Calculated properties

GGA-PBEsol gives diffusion of H along the Σ9 (114)[1-10] symmetric tilt grain boundary of fcc Rh (remark: the same calculation in r2SCAN missed its lab check) a ΔE for moving the solute from its most stable bulk Rh site to the segregation site (negative = downhill) of -0.20 eV.